Computed values

Q: What does HSE06 give for a Si substitutional on Hf paired with a Nb substitutional on Hf in monoclinic HfO₂ [P2₁/c] (charge -1, spin 1, about C1 symmetry, nucleus: Hf with 7 O at 2.04 to 2.26 Å, 3.57 Å from the atom with the most spin) (remark: hardly checked against measurements for such a metal; the isotropic part lacks core polarization)?
A: The smallest-magnitude principal value of the ¹⁷⁷Hf hyperfine tensor is 5.42 MHz, the principal component of A(¹⁷⁷Hf) with the second-largest magnitude is 5.88 MHz and the ¹⁷⁷Hf HFC principal value A_ii (greatest in magnitude) is 6.18 MHz.